- rhombohedral perovskite HgTiO3 [R-3c], +1% [1-100] uniaxial strain: PBEsol mean transverse strain -0.346 %
- NiZnTi2O6 [R3], -2% [1-100] uniaxial strain: PBEsol mean transverse strain 0.713 %
- CaBe2As2 [P-3m1], -1% [0001] uniaxial strain: r2SCAN mean transverse strain 0.181 %
- ψ-Au3In2, +0.5% [11-20] uniaxial strain: PBE mean transverse strain -0.241 %